crystal; case; functional; remark; adsorption energy (negative if bound) [eV]
SiMe3(NMe2) adsorbed on hydroxylated α-Al2O3(0001), with 15.3 bridging OH per nm²; molecular adsorption, coverage 0.73 nm⁻²; rev-vdW-DF2//r2SCAN+rVV10; not checked against measurements; -0.74
O2 adsorbed on hydroxylated m-HfO2(-111), 2.3 terminal + 2.3 bridging OH nm⁻²; molecular adsorption, coverage 0.76 nm⁻²; rev-vdW-DF2//r2SCAN+rVV10; not checked against measurements; -0.20